Formula & Space group & System & Functional & Theoretical fundamental gap including spin–orbit effects [eV] \\
\hline
GeSb2I2 & R-3m & temperature: 300, bands: hse06, carriers: holes, doping: 19 & derived from HSE06 and from r²SCAN's bands fitted to HSE06's (with spin-orbit coupling) & 1.04 \\